Calculated properties

Compound	Symmetry	Theory	Remark	Surface energy [J m-2]
AlSb3 (0001) surface	P3m1, no. 156	r2SCAN+rVV10	may be polar	0.5